| Compound | Space group | System | Functional | Result |
|---|---|---|---|---|
| ScVB4 | P6/mmm | - | r²SCAN | net magnetic moment μ 0.00 μ_B/atom |
| LaCr4N4 | I4/m | neutral N-site vacancy (V_N), N-rich chemical potentials | r²SCAN+rVV10 | E_form 2.49 eV |
| Sc5Zr4N10 | P-1 | - | r²SCAN | volumetric mass density 5.22 g cm⁻³; E_hull (compound itself excluded from the hull) 35 meV atom⁻¹; cohesive energy 6.78 eV/atom; electronic DOS g(EF) 0.13 per eV per atom |
| Y2TeSe | R3m | - | r²SCAN | elongation of the Wulff shape 1.25; Wulff shape flatness 1; surface area fraction of the dominant form on the equilibrium crystal shape 53 %; area-averaged γ of the equilibrium crystal shape (ECS) 0.593 J m-2; formation energy of a 5 nm nanoparticle -1.561 eV/atom; particle sphericity from the Wulff construction 0.88 |
| AuCu3-type YIn3 | - | - | r²SCAN+rVV10 | shear modulus of elasticity 30 GPa; modulus of elasticity 78 GPa |
| Ca2Ni2Cu(001) surface | Immm | without spin polarization | r²SCAN | workfunction 2.26 eV |
| Rh3Sb2 | P-6m2 | - | r²SCAN | shear modulus of elasticity 43 GPa; modulus of elasticity 119 GPa |
| TaNb8 | I4/mmm | - | r²SCAN | mean atomic volume 18.0 Å³ per atom |
| AgVTeO6 | P-31c | - | r²SCAN | mean atomic volume 12.6 Å³ per atom |
| Mg6Ni(-113) surface | P-1 | without spin polarization | r²SCAN | workfunction 3.87 eV |
| CePt2In6Pb | I4/mmm | - | r²SCAN+rVV10 | shear modulus of elasticity 36 GPa; modulus of elasticity 94 GPa |
| zinc hexathiohypodiphosphate (Zn2P2S6) | R-3 | (0001)-oriented surface | r²SCAN+rVV10 | electron affinity Eea calculated with a semilocal XC functional 3.82 eV; ionisation potential from a semi-local functional 6.36 eV |
| NaCaMgAlSi4O12 | C2 | - | G₀W₀@r²SCAN | computed Eg (G0W0) 8.83 eV |
| Pt2Cu | C2/m | - | r²SCAN | computed energy band gap 0.00 eV |
| Na2Au4Zn3 | Cmcm | - | r²SCAN | net magnetic moment μ 0.00 μ_B/atom |
| CsCl-type ZrOs(110) surface | - | - | r²SCAN | surface formation energy 2.53 J m-2 |
| PbSi7 | P-43m | - | r²SCAN | shear modulus of elasticity 55 GPa; modulus of elasticity 135 GPa |
| Cu2HgIn2S5 | Cm | - | HSE | computed lowest direct bandgap 0.75 eV; bandgap calculated with spin–orbit coupling (SOC) 0.75 eV |
| BeAlB | F-43m | (111) surface | BEEF-vdW, on RPBE's structures | H adsorption energy (BEEF-vdW) -0.47 eV; ΔE_CO* (BEEF-vdW) -0.95 eV; ΔΔE_ads(H − CO) from DFT with BEEF-vdW 0.48 eV |
| Rb8Na15AgSb8Se32 | I-4 | - | r²SCAN | effective hole mass mh* along the direction of largest mass 6.99 m_e; energy separation to the next band at the valence band maximum 0.38 eV; smallest separation ΔE_min to the next band for near-edge hole states 0.38 eV; absolute VBM offset between spin channels 0.00 eV |
| Fe2Pt | I41/amd | - | r²SCAN | energy cost of the most favourable interchange of two atoms of different species 0.28 eV |
| NaPaO3 | Pm-3m | - | r²SCAN | formation energy -3.22 eV/atom |
| Mg4CdTe5 | P3m1 | Au substitutional on Cd (Au_Cd) | r²SCAN+rVV10, against HSE06's band edges | acceptor level position above Ev 0.98 eV; distance of the deepest charge transition level from the closer band edge 0.98 eV |
| orthorhombic tritantalum pentanitride | - | - | r²SCAN | shear modulus of elasticity 109 GPa; modulus of elasticity 286 GPa |